Task: estimate the DFT-r2SCAN result for AlMgRh2 [P4/mmm, No. 123].
Answer: density 7.65 g/cm³, decomposition energy ΔEd (compound minus competing phases) -13 meV per atom and density of states at the Fermi energy 0.27 per eV per atom

Task: estimate the DFT-r2SCAN result for Ag6BiO8 [Fm-3m, No. 225].
Answer: density 6.45 g/cm³, decomposition energy ΔEd (compound minus competing phases) 25 meV per atom, E_coh 3.13 eV per atom and density of states at the Fermi energy 0.58 per eV per atom

Task: estimate the r2SCAN+rVV10 result for AlGaTh [P-6m2, No. 187].
Answer: density 8.09 g/cm³, decomposition energy ΔEd (compound minus competing phases) -15 meV per atom, E_coh 5.02 eV per atom and density of states at the Fermi energy 0.17 per eV per atom

Task: estimate the DFT-r2SCAN result for MgO2Ti [R3m, No. 160].
Answer: density 4.60 g/cm³, decomposition energy ΔEd (compound minus competing phases) 111 meV per atom and E_coh 5.80 eV per atom

Q: What does DFT-r2SCAN give for BHf3N [R-3m, No. 166]?
A: The density is 12.76 g/cm³, the E_coh is 7.13 eV per atom and the density of states at the Fermi energy is 0.637 per eV per atom.

Q: What does r2SCAN+rVV10 give for F3SeTa [Cc, No. 9]?
A: The density is 5.76 g/cm³, the decomposition energy ΔEd (compound minus competing phases) is 129 meV per atom and the E_coh is 5.36 eV per atom.

Task: estimate the r2SCAN+rVV10 result for AlBF7Li [R3, No. 146].
Answer: density 2.28 g/cm³, decomposition energy ΔEd (compound minus competing phases) 166 meV per atom and E_coh 5.11 eV per atom

Task: estimate the DFT-r2SCAN result for AgP2 [P21/c].
Answer: density 4.96 g/cm³, decomposition energy ΔEd (compound minus competing phases) 0 meV per atom and E_coh 3.26 eV per atom
Experimentally, it has a density of 5.01 g/cm³.